Simulation summary

When the gas-phase abstraction Rh(Me-amd)(CO)2 + Br → Rh(CH3NC(CH2)NCH3)(CO)2 + HBr (Me-amd: N,N'-dimethylacetamidinate) is calculated with transition-state theory with Eckart tunneling on ωB97M-V//ωB97X-D3(BJ) (remark: not checked against measurements; the pair may be trapped as a complex), the log10 of the per-collision reaction probability at 100 °C in the high-pressure limit is -9.9, the log10 of the per-collision reaction probability at 200 °C in the high-pressure limit is -8.4, the log10 of the per-collision reaction probability at 300 °C in the high-pressure limit is -7.4 and the log10 of the per-collision reaction probability at 400 °C in the high-pressure limit is -6.7.
When the gas-phase abstraction Ru(acac)2(CO)2 + CH3 → Ru(CH3C(O)CHC(CH2)O)(acac)(CO)2 + CH4 (acac: acetylacetonate) is calculated with transition-state theory with Eckart tunneling on ωB97M-V//ωB97X-D3(BJ) (remark: not checked against measurements), the log10 of the per-collision reaction probability at 100 °C in the high-pressure limit is -8.9, the log10 of the per-collision reaction probability at 200 °C in the high-pressure limit is -8.1, the log10 of the per-collision reaction probability at 300 °C in the high-pressure limit is -7.5 and the log10 of the per-collision reaction probability at 400 °C in the high-pressure limit is -7.0.
We ran transition-state theory with Eckart tunneling on ωB97M-V//ωB97X-D3(BJ) on the vapor-phase ligand metathesis of SiCl(CH3)3 with GeH4 giving SiHCl(CH3)2 and GeH3CH3 (remark: not checked against measurements) and found that its log10 of the per-collision reaction probability at 100 °C in the high-pressure limit is -48.9, its log10 of the per-collision reaction probability at 200 °C in the high-pressure limit is -39.5, its log10 of the per-collision reaction probability at 300 °C in the high-pressure limit is -33.4 and its log10 of the per-collision reaction probability at 400 °C in the high-pressure limit is -29.1.
We ran transition-state theory with Eckart tunneling on ωB97M-V//ωB97X-D3(BJ) on the gas-phase protolysis RuOF4 + H2O2 → RuO(OOH)F3 + HF (remark: this method missed its lab check on rates) and found that its log10 of the per-collision reaction probability at 100 °C in the high-pressure limit is -5.8, its log10 of the per-collision reaction probability at 200 °C in the high-pressure limit is -5.6, its log10 of the per-collision reaction probability at 300 °C in the high-pressure limit is -5.5 and its log10 of the per-collision reaction probability at 400 °C in the high-pressure limit is -5.4.
We ran transition-state theory with Eckart tunneling on ωB97M-V//ωB97X-D3(BJ) on the gas-phase proton-transfer reaction Ga(C2H5)2(OH) + H2O → Ga(C2H5)(OH)2 + C2H6 (remark: this method missed its lab check on rates) and found that its log10 of the per-collision reaction probability at 100 °C in the high-pressure limit is -11.7, its log10 of the per-collision reaction probability at 200 °C in the high-pressure limit is -10.3, its log10 of the per-collision reaction probability at 300 °C in the high-pressure limit is -9.3 and its log10 of the per-collision reaction probability at 400 °C in the high-pressure limit is -8.5.
When the gas-phase ligand exchange WH2Cp2 + SiH3N(CH3)2 → WH(N(CH3)2)Cp2 + SiH4 is calculated with transition-state theory with Eckart tunneling on ωB97M-V//ωB97X-D3(BJ) (remark: not checked against measurements; part of the path wasn't followed, so the barrier may be higher), the log10 of the per-collision reaction probability at 100 °C in the high-pressure limit is -40.8, the log10 of the per-collision reaction probability at 200 °C in the high-pressure limit is -33.6, the log10 of the per-collision reaction probability at 300 °C in the high-pressure limit is -28.9 and the log10 of the per-collision reaction probability at 400 °C in the high-pressure limit is -25.6.
When the gas-phase abstraction reaction of O atoms with Al(C2H5)3 to give Al(C2H4)(C2H5)2 and OH is calculated with transition-state theory with Eckart tunneling on ωB97M-V//ωB97X-D3(BJ) (remark: in ωB97M-V at 300 °C it's limited by collisions, so only an upper bound; overstated, as the saddle lies below the reactants; the pair may be trapped as a complex), the log10 of the per-collision reaction probability at 100 °C in the high-pressure limit is 0.0, the log10 of the per-collision reaction probability at 200 °C in the high-pressure limit is 0.0, the log10 of the per-collision reaction probability at 300 °C in the high-pressure limit is 0.0 and the log10 of the per-collision reaction probability at 400 °C in the high-pressure limit is 0.0.
We ran transition-state theory with Eckart tunneling on ωB97M-V//ωB97X-D3(BJ) on the gas-phase protolysis RuOClF3 + HCl → RuOCl2F2 + HF (remark: this method missed its lab check on rates) and found that its log10 of the per-collision reaction probability at 100 °C in the high-pressure limit is -9.9, its log10 of the per-collision reaction probability at 200 °C in the high-pressure limit is -8.7, its log10 of the per-collision reaction probability at 300 °C in the high-pressure limit is -7.9 and its log10 of the per-collision reaction probability at 400 °C in the high-pressure limit is -7.4.
We ran transition-state theory with Eckart tunneling on ωB97M-V//ωB97X-D3(BJ) on Ir(acac)(cod) + SiH2Cl2 → Ir(SiH2Cl)(acac)(cod)Cl (gas phase, oxidative addition) (acac: acetylacetonate, cod: 1,5-cyclooctadiene) (remark: this method missed its lab check on rates; may be far slower at low pressure) and found that its log10 of the per-collision reaction probability at 100 °C in the high-pressure limit is -11.9, its log10 of the per-collision reaction probability at 200 °C in the high-pressure limit is -10.8, its log10 of the per-collision reaction probability at 300 °C in the high-pressure limit is -10.1 and its log10 of the per-collision reaction probability at 400 °C in the high-pressure limit is -9.5.
We ran transition-state theory with Eckart tunneling on ωB97M-V//ωB97X-D3(BJ) on the gas-phase ligand exchange ReF6 + AlH(CH3)2 → ReHF5 + Al(CH3)2F (remark: not checked against measurements; overstated, as the saddle lies below the reactants; strong spin-orbit coupling is left out) and found that its log10 of the per-collision reaction probability at 100 °C in the high-pressure limit is -5.0, its log10 of the per-collision reaction probability at 200 °C in the high-pressure limit is -5.2, its log10 of the per-collision reaction probability at 300 °C in the high-pressure limit is -5.2 and its log10 of the per-collision reaction probability at 400 °C in the high-pressure limit is -5.3.
When the gas-phase oxidative addition WCp2 + H2O → WHCp2(OH) is calculated with transition-state theory with Eckart tunneling on ωB97M-V//ωB97X-D3(BJ) (remark: this method missed its lab check on rates; needs a change of spin, so may be far slower; another path, which needs no crossing of spins, may set the rate; may be far slower at low pressure; strong spin-orbit coupling is left out), the log10 per-collision reaction probability (singlet PES, HPL, 100 °C) is -8.9, the log10 per-collision reaction probability (singlet PES, HPL, 200 °C) is -8.0, the log10 per-collision reaction probability (singlet PES, HPL, 300 °C) is -7.4 and the log10 per-collision reaction probability (singlet PES, HPL, 400 °C) is -6.9.
We ran transition-state theory with Eckart tunneling on ωB97M-V//ωB97X-D3(BJ) on the gas-phase ligand exchange Rh(hfac)(CO)2 + SiH2Cl2 → RhCl(CO)2 + SiH2ClOC(CF3)(CHC(CF3)(O)) (hfac: hexafluoroacetylacetonate) (remark: not checked against measurements; a lower saddle may exist) and found that its log10 of the per-collision reaction probability at 100 °C in the high-pressure limit is -18.6, its log10 of the per-collision reaction probability at 200 °C in the high-pressure limit is -16.0, its log10 of the per-collision reaction probability at 300 °C in the high-pressure limit is -14.2 and its log10 of the per-collision reaction probability at 400 °C in the high-pressure limit is -13.0.